First-principles data

With HSE06 ΔSCF on r²SCAN+rVV10 geometries, we obtain for a Ta atom (in C12H29N3Ta; bonded to 3 N, and to Si of the surface) of reacted Ta(NtBu)(NEt2)3 (split into C12H29N3Ta (on Si) and C4H10N (on Si)) on clean Si(100)-p(2×2) with buckled dimers (coverage 0.42 × 10¹⁴ cm⁻²) (remark: its lab check passed, but had no case like this; its calibration, in a metal, may not carry over; other products may be lower; less sure, as electrons probably drifted into a level that the hole pulls down; less sure for a transition metal in a compound) a BE(Ta 4f7/2) relative to E_vac of the surface prior to adsorption (single-line experimental calibration) of 29.46 eV.
Calculations on the second transition state in the aqueous cleavage of the Si-C bond of Si(OH)3-CH3 (a cluster model of a low-k organosilicate) by F⁻ (1 further explicit water, etchant at 1 mol/L, associative path; at this point: Si-C breaks and 2 H transfers) with ωB97M-V/SMD//B3LYP-D4 yield a Wiberg index of the scissile Si–C bond to the leaving group of 0.19, an IAO net charge q(Si) of the central atom of 1.93 e and an IAO charge q(C) of the leaving atom of -1.07 e.
Calculations on AlClI2 adspecies on the Al termination of Ni2Al3(10-11) with rev-vdW-DF2 yield a d_min(Al_ads-Al_surf) of 2.53 Å, a smallest bond length between I of the adsorbate and Al of the surface of 2.79 Å, an Al–Cl bond length in the adsorbate of 2.13 Å and an Al–I bond length in the adsorbate of 2.74 Å.
Calculations on AlEt3 adsorbed on α-cristobalite SiO2(101) with 4.9 F per nm² (molecularly adsorbed at 0.61 per nm²) with r²SCAN+rVV10 (remark: not checked against measurements; counts from the monomer, though the vapour can be largely dimers) yield an electronic adsorption energy ΔE_ads, exothermic negative of -0.69 eV.
Calculations on the gas-phase dissociation WOCl4(py)⁺ → WOCl4⁺ + pyridine (py: pyridine) with ωB97M-V//ωB97X-D3(BJ) (remark: not checked against measurements) yield an energy of dissociation at 0 K of 2.04 eV.
Calculations on one impact of a neutral 5 eV Cl atom on bare (-111)-oriented monoclinic HfO2 surface (0° off-normal, 0 K slab, initial line of flight 0.80 Å from O (z = 1.2 Å) and 1.59 Å from Hf (z = 1.2 Å), depth z positive into the slab from the outermost host atom) with r²SCAN molecular dynamics (remark: one trajectory, not a mean) yield a projectile depth after 83.7 fs of -0.35 Å, a projectile depth after 104.7 fs of -0.65 Å, a projectile depth after 146.4 fs of -0.92 Å, a projectile depth after 211.6 fs of -1.12 Å, a projectile depth after 322.6 fs of -2.02 Å and a projectile depth after 406.6 fs of -1.60 Å.
With LAK ΔSCF on r²SCAN geometries, we obtain for an O atom (of a hydroxyl; neighbours Zn at 2.09 Å (which has 5 O), In at 2.20 Å (6 O), In at 2.29 Å (5 O); H at 0.969 Å; 0.97 Å from the defect) at interstitial H (charge -1; as a hydroxyl; nearest metals Zn at 2.5 Å, In at 2.6 Å, In at 2.8 Å, In at 2.9 Å and In at 3.3 Å) in amorphous In-Ga-Zn-O (In:Ga:Zn = 10:1:1) (remark: a learned potential made the glass; it may ionize in a larger cell; metals trap two of the electrons, and in HSE06 such forms are almost never as stable as charge +1; without the cell's charged background, about 0.2 eV higher per unit of positive charge) an O 1s chemical shift in binding energy, referenced to the average of all O sites in the defect-free film of 1.55 eV.
Calculations on the reaction Si2H6* → SiH3SiH2* + H* on Si-terminated TaSi2(10-12) precovered with 7.9 Br per nm² (1.53 nm² cell) with harmonic transition-state theory on rev-vdW-DF2 (remark: this method missed its lab check on clean surfaces' barriers; the surface itself rearranges; an adsorbed state may be short-lived; the layer has a lower arrangement that the search missed; the saddle has no imaginary mode on a rigid slab; the layer rearranges into a higher form than its reference, and a lower one may exist; may include a further rebuilding of the surface; DFT didn't follow the whole path) yield a log10(k_rev/s⁻¹) at 300 °C, per site at unit coverages of 8.7.
With r²SCAN+rVV10//rev-vdW-DF2, we obtain for HCOOH* dissociation into HCO* and OH* on Mo(110) with 7.1 preadsorbed CO per nm² (1.12 nm² of surface per periodic cell) (remark: the same calculation in rev-vdW-DF2 missed its lab check on clean surfaces' barriers) an activation energy (E_a) relative to the adsorbed reactant state of 0.57 eV and a coverage-induced shift of the transition-state energy from its clean-surface value, both relative to the gas phase of 0.50 eV.
With PBEsol on HSE06 geometries, we obtain for an Ir substitutional on Ga in gallium(III) arsenide (charge 0, spin 1, about Cs symmetry, nucleus: As with 1 Ir at 2.41 Å and 3 Ga at 2.46 to 2.47 Å, 2.41 Å from the atom with the most spin) (remark: the ground state is unsure) a C_Q(⁷⁵As) of -13.4 MHz and a spin-up minus spin-down electron count in the atom's Voronoi cell of 0.149 electrons.
With LAK on r²SCAN geometries, we obtain for an O atom (neighbours Ga at 1.86 Å (which has 4 O), In at 2.11 Å (5 O), In at 2.11 Å (5 O); 2.7 Å from the defect) at an O vacancy holding two H (charge 0; as two H on metals; the missing O was bonded to 2 In, 1 Ga and 1 Zn; nearest metals In at 2.0 Å, Ga at 2.3 Å, Zn at 2.6 Å, In at 2.6 Å and Zn at 3.5 Å) in amorphous InGaZnO4 of low density (4.75 g/cm³) (remark: such values missed their lab check; a learned potential made the glass; includes a lasting rearrangement of the glass) a ¹⁷O quadrupolar coupling constant C_Q of 4.98 MHz and an electric field gradient asymmetry parameter of 0.57.
Calculations on polar orthorhombic (Pca21) Hf0.5Zr0.5O2 with Ba on 6.25% of the cation sites and compensating vacancies on 3.12% of the O sites (clamped to the polar phase's (111) plane at -2% biaxial strain, in its own lowest orientation, one quasi-random Hf15Zr15Ba2O62 cell) with LDA (remark: not checked against measurements) yield an energy above the polar Pca2_1 film of 0.0 meV per formula unit.
Calculations on the reaction Cu(hfac)(cod)* → Cu(hfac)* + cod* on Al-terminated θ-CuAl2(001) precovered with 3.8 CH3 per nm² (1.83 nm² cell, cod: 1,5-cyclooctadiene, hfac: hexafluoroacetylacetonate) with r²SCAN+rVV10//rev-vdW-DF2 (remark: the same calculation in rev-vdW-DF2 missed its lab check on clean surfaces' barriers; the saddle has no imaginary mode on a rigid slab; the surface itself rearranges; the search may have missed a lower arrangement of the layer; the clean surface's value is doubtful; further bonds break past the saddle) yield a coverage-induced shift of the transition-state energy from its clean-surface value, both relative to the gas phase of -0.23 eV.
With transition-state theory on PBEsol with r²SCAN+rVV10's prefactor, we obtain for an individual Zr atom on the (0001) surface of Mg (remark: the same calculation in r2SCAN+rVV10 missed its lab check on barriers) a hopping rate per path in the easiest direction at 25 °C of 5e+09 s⁻¹, a hopping rate per path in the easiest direction at 100 °C of 1.5e+10 s⁻¹ and a hopping rate per path in the easiest direction at 250 °C of 5.4e+10 s⁻¹.
With r²SCAN ΔSCF on r²SCAN+rVV10 geometries, we obtain for an O atom (bonded to C and Si; one of 3 alike) of intact adsorbed Si(OEt)4 on amorphous Al2O3 with a surface OH density of 7.2 nm⁻² (coverage 0.45 × 10¹⁴ cm⁻²) (remark: not checked against measurements; one small patch, and a learned potential made the glass; the surface is metastable, as it has a lower form) an O 1s core-level shift (CLS) referenced to O bonded to C and Si in gas-phase tetraethoxysilane of 0.46 eV, an initial-state part of the O 1s shift (relative to O bonded to C and Si in gaseous Si(OEt)4) of 1.11 eV and a final-state (screening) part of the O 1s shift (relative to O bonded to C and Si in gaseous Si(OEt)4) of -0.65 eV.
With r²SCAN+rVV10, we obtain for isolated Sc atom on substrate-free 1T-PtS2 single layer with a cross-layer S vacancy pair on nearest-neighbour top and bottom sites (at the highest point of the minimum-energy path through the sheet) a distance from the sheet's mid-plane of 0.23 Å, a Bader charge of Sc of 1.72 e, a m_Hirshfeld(Sc) of 0.02 Bohr magnetons, a net spin moment of 1 Bohr magnetons, a minimum Sc–S distance of 2.40 Å and a minimum Sc–Pt distance of 2.46 Å.